DFT results

## tetragonal Cu2NaSi2 (I4/mmm)
DFT-r2SCAN results
net magnetic moment μ: 0.00 Bohr magnetons per atom

## monoclinic PdSe4Zr2 (Pm)
DFT-r2SCAN results
net magnetic moment μ: 0.00 Bohr magnetons per atom

## orthorhombic Cd2Pd2Sr (Pnma)
DFT-r2SCAN results
net magnetic moment μ: 0.00 Bohr magnetons per atom

## Li2PtGa2 (R-3m)
r2SCAN+rVV10 results
net magnetic moment μ: 0.00 Bohr magnetons per atom

## AgRh(CO3)2 (P63/m)
r2SCAN+D4 results
net magnetic moment μ: 0.00 Bohr magnetons per atom

## K2SrAu3Sb3 (P63/mcm)
r2SCAN+rVV10 results
net magnetic moment μ: 0.00 Bohr magnetons per atom

## orthorhombic Ge3Mo3O16Zn4 (Pmc21)
DFT-r2SCAN results
net magnetic moment μ: 0.00 Bohr magnetons per atom

## tetragonal GeLi2N2 (I-42d)
r2SCAN+rVV10 results
net magnetic moment μ: 0.00 Bohr magnetons per atom

## TiVGa (Cmcm)
DFT-PBE results
net magnetic moment μ: 0.00 Bohr magnetons per atom

## orthorhombic BBa2Ir (Cmce)
DFT-r2SCAN results
net magnetic moment μ: 0.00 Bohr magnetons per atom

## orthorhombic Rb2Te4Zn (Cmcm)
r2SCAN+rVV10 results
net magnetic moment μ: 0.00 Bohr magnetons per atom

## KLiGa2As2 (P-6m2)
DFT-r2SCAN results
net magnetic moment μ: 0.00 Bohr magnetons per atom

## Cu3PaS4 (P-43m)
DFT-r2SCAN results
net magnetic moment μ: 0.00 Bohr magnetons per atom

## Nb4CoBe (F-43m)
DFT-r2SCAN results
net magnetic moment μ: 0.22 Bohr magnetons per atom

## tetragonal MgTlZr2 (P4/mmm)
DFT-r2SCAN results
remark: the magnetic order is undecided
net magnetic moment μ: 0.00 Bohr magnetons per atom

## orthorhombic Ge4Ni2YZr (Immm)
DFT-r2SCAN results
net magnetic moment μ: 0.00 Bohr magnetons per atom

## orthorhombic IrScSi (Pnma)
DFT-r2SCAN results
net magnetic moment μ: 0.00 Bohr magnetons per atom

## tetragonal Ba2CuNaO4 (I4/mmm)
r2SCAN+rVV10 results
net magnetic moment μ: 0.00 Bohr magnetons per atom

## cubic cadmium aluminum selenide (CdAl2Se4) (Fd-3m)
DFT-HSE06 results
net magnetic moment μ: 0.00 Bohr magnetons per atom

## monoclinic BaF4Hg2Rb2 (C2/m)
r2SCAN+rVV10 results
net magnetic moment μ: 0.00 Bohr magnetons per atom

## orthorhombic BaK2Pb (Pmmn)
DFT-r2SCAN results
net magnetic moment μ: 0.00 Bohr magnetons per atom

## tetragonal O6Pb3Ti (P4bm)
DFT-r2SCAN results
net magnetic moment μ: 0.00 Bohr magnetons per atom

## orthorhombic ordered Rb0.25Li0.75Cl (Pmmm)
r2SCAN+rVV10 results
net magnetic moment μ: 0.00 Bohr magnetons per atom

## BiPdI (P213)
DFT-r2SCAN results
net magnetic moment μ: 0.00 Bohr magnetons per atom

## Ba2Rh3Pd (R-3m)
r2SCAN+rVV10 results
remark: the magnetic order is undecided
net magnetic moment μ: 0.17 Bohr magnetons per atom

## orthorhombic BaBr3Li (Cmcm)
r2SCAN+rVV10 results
net magnetic moment μ: 0.00 Bohr magnetons per atom

## CsInSe2 (I4/mcm)
r2SCAN+rVV10 results
net magnetic moment μ: 0.00 Bohr magnetons per atom

## orthorhombic sodium yttrium carbonate (NaY(CO3)2) (Pmc21)
DFT-r2SCAN results
net magnetic moment μ: 0.00 Bohr magnetons per atom

## BaCuP (P213)
r2SCAN+rVV10 results
net magnetic moment μ: 0.00 Bohr magnetons per atom

## monoclinic AuCs2Sn2 (C2/c)
DFT-r2SCAN results
net magnetic moment μ: 0.00 Bohr magnetons per atom

## K2(N3)Cl (R-3m)
r2SCAN+rVV10 results
net magnetic moment μ: 0.00 Bohr magnetons per atom

## monoclinic K2O5S2 (P21/m)
r2SCAN+rVV10 results
net magnetic moment μ: 0.00 Bohr magnetons per atom